DFT results

crystal & symmetry & case & functional & result \\
\hline
Hg2Zn5S5Se2 & R3m & -0.8% (0001) biaxial strain & DFT (LDA) & calculated band gap 0.6 eV \\
Ca3Cd2AsP3 & Cm & - & BEEF-vdW & calculated band gap 0.0 eV \\
germane & I-43m & - & SCAN+rVV10 & energy of formation 0.1 eV per atom \\
Pd4Ni & R-3m & no spin & DFT-r2SCAN & volume 14 Å³ per atom \\